At the MACE-MPA-0 (machine-learned potential) level, Mg3Al in Pm-3m shows a shear modulus (VRH average) of 21.86 GPa, a VRH-averaged elastic modulus E of 56.78 GPa, a single-crystal elastic constant C11 of 67.78 GPa, a single-crystal elastic constant C12 of 36.54 GPa, a single-crystal elastic constant C44 of 27.39 GPa and a Poisson's ratio ν_H in the Hill approximation of 0.298.

According to DFT-r2SCAN, a sheet of SnSe (+1.5% biaxial strain in its plane) (remark: doubtful: it relaxed to a cell whose proportions differ from the given one's by over 8%) has a strain energy E_s of 2.582 meV atom⁻¹ and a mean in-plane 2D stress (positive = tensile) of 0.614 N/m.

At the DFT (LDA) level, Al3InN4 in Pm-3m (at 6 GPa) (remark: doubtful) shows a direction-averaged hole mass m_h (harmonic mean) of 0.404 m0.

According to Stillinger-Weber (force field), ordered ZnS0.4Se0.6 in I-4m2 ((100) in-plane biaxial strain of +1.5%) has a cell volume per atom of 22.1 Å^3/atom.

According to DFT-r2SCAN, CaSO4 in F-43m (+2% uniaxial strain along [111], other dimensions held) has a CBM effective mass of 0.71 m0.

At the PET-OMat-S (machine-learned potential) level, InGaPAs in R3m ((0001) in-plane biaxial strain of -0.5%) shows a cell volume per atom of 24.9 Å^3/atom.

According to MACE-MPA-0 (machine-learned potential), TmYAg2 in Fm-3m ((111) in-plane biaxial strain of -0.75%) has a cell volume per atom of 23.6 Å^3/atom.

At the DFT (LDA) level, NaGaF4 in R-3m shows a cell volume per atom of 10.6 Å^3/atom.